Simulation summary

| Formula | Symmetry | System | Theory | Remark | Result |
|---|---|---|---|---|---|
| dimolybdenum carbide | Pbcn | zirconium-on-molybdenum substitution | optB86b-vdW on r2SCAN geometries | not checked against measurements | heat of solution of zirconium (references: bulk Zr and bulk Mo) -0.85 eV |
| ScAl | Pm-3m | Ir on Al's site | r2SCAN | not checked against measurements | heat of solution of iridium (references: bulk Ir and bulk Al) -1.32 eV |
| iridium monosilicide | Pnma | calcium-on-silicon substitution, rich limits set by the pure elements or spontaneous vacancies, ignoring other compounds | optB86b-vdW on r2SCAN geometries | not checked against measurements; may not be converged with the cell's size | Ca impurity formation energy in the Ir-rich limit, referenced to bulk Ca 1.12 eV; Ca impurity formation energy in the Si-rich limit, referenced to bulk Ca 2.42 eV |
| an extra Na atom in amorphous Cu50Zr50 | - | relaxed from the largest voids, mean over sites | PBEsol on r2SCAN geometries | not checked against measurements; a learned potential made the glass | dissolution energy relative to bulk Na 2.00 eV; E_sol at the TS of the minimum-barrier hop (vs. bulk Na) 3.09 eV |
| TiAlN2 | I41/amd | Rh on Al's site, an ordered alloy | r2SCAN | not checked against measurements | heat of solution of rhodium (references: bulk Rh and bulk Al) 4.12 eV |
| low-density a-SiO2 with one extra Ni atom | - | charge 0, mean over cells' lowest sites | r2SCAN+rVV10 on r2SCAN geometries | not checked against measurements; the glass is a bond-switching model | dissolution energy relative to bulk Ni 3.17 eV; E_sol vs. isolated Ni atom -1.68 eV |
| HfC | Fm-3m | Cl trapped at a vacancy of Hf, Cl next to 5 Hf and 5 C, host C displaced off the lattice sites, including the vacancy's formation, Cl taken from HCl with release of H2, removed Hf referred to the pure element | r2SCAN+rVV10 on rescaled r2SCAN geometries | not checked against measurements | heat of solution without zero-point correction 7.96 eV; solution energy including r2SCAN zero-point energy 7.96 eV |
| rhenium interstitial in amorphous Ta2N | - | relaxed from the largest voids, mean over sites | PBEsol on r2SCAN geometries | not checked against measurements; a learned potential made the glass | dissolution energy relative to bulk Re 0.52 eV |
| trimolybdenum silicide | Pm-3n | osmium in an interstitial position | optB86b-vdW on r2SCAN geometries | not checked against measurements; a lower, disordered structure isn't counted; it pushes an atom of Si off its site | dissolution energy of Os, referenced to bulk Os 6.68 eV |
| AuAl2 | Fm-3m | Cr on Au's site | r2SCAN | not checked against measurements | heat of solution of chromium (references: bulk Cr and bulk Au) 2.83 eV |
| hafnium nitride | Fm-3m | palladium-on-hafnium substitution | PBEsol on r2SCAN geometries | not checked against measurements | heat of solution of palladium (references: bulk Pd and bulk Hf) 4.17 eV |
| yttrium interstitial in amorphous La2O3 | - | charge +3, Fermi level at mid-gap, mean over cells' lowest sites | r2SCAN+rVV10 on r2SCAN geometries | not checked against measurements; a learned potential made the glass; the glass settled further in some cells | dissolution energy relative to bulk Y -7.04 eV; E_sol vs. isolated Y atom -11.38 eV |